r²SCAN+rVV10 predicts that NaC3H10P2O7N·H2O [P-1] has a magnetic moment of 0.00 Bohr magnetons per atom.
r2SCAN predicts that rhombohedral Mn₃Co₄Ga [R3̄m, #166] has a magnetic moment of 0.00 Bohr magnetons per atom.
r²SCAN+U gives hexagonal Sr₃Ti₆Ta₂O₂₁ [P6₃/mcm, #193] (remark: the magnetic order is undecided) a magnetic moment of 0.06 Bohr magnetons per atom.
r2SCAN gives hexagonal InGaO₃ a magnetic moment of 0.00 Bohr magnetons per atom.
r2SCAN gives monoclinic Y₂IrO₆ [P2₁/c, #14] a magnetic moment of 0.00 Bohr magnetons per atom.
r2SCAN gives cheremnykhite (Pb₃Zn₃V₂TeO₁₄) a magnetic moment of 0.00 Bohr magnetons per atom.
r2SCAN gives orthorhombic PuRhB₄ [Cmmm, #65] a magnetic moment of 0.00 Bohr magnetons per atom.
r2SCAN predicts that triclinic Sr₅Ti₅O₁₃ [P1̄, #2] has a magnetic moment of 0.17 Bohr magnetons per atom.
r2SCAN predicts that orthorhombic MgNiGe [Pnma, #62] has a magnetic moment of 0.00 Bohr magnetons per atom.
r2SCAN predicts that orthorhombic YNi₅Zn₇ [Imm2, #44] has a magnetic moment of 0.00 Bohr magnetons per atom.
HSE06 gives orthorhombic Sr₂CdAs₂ [Cmc2₁, #36] a magnetic moment of 0.00 Bohr magnetons per atom.
r²SCAN+D4 predicts that monoclinic VSe₄I [C2/c, #15] has a magnetic moment of 0.00 Bohr magnetons per atom.
r2SCAN predicts that orthorhombic Sm₄Pt₃Zn [Pmm2, #25] (remark: 4f moments left out) has a magnetic moment of 0.00 Bohr magnetons per atom.
r²SCAN+rVV10 gives In3SbTe2 [Immm] a magnetic moment of 0.00 Bohr magnetons per atom.
r²SCAN+rVV10 predicts that hexagonal SiP [P6₃/mmc, #194] has a magnetic moment of 0.00 Bohr magnetons per atom.
HSEsol predicts that monoclinic PbZrO₄ [P2/c, #13] has a magnetic moment of 0.00 Bohr magnetons per atom.